DFT results

At the r²SCAN level, Fe3CoAl4 (P4/mmm) shows an average volume per atom of 12.2 Å^3/atom.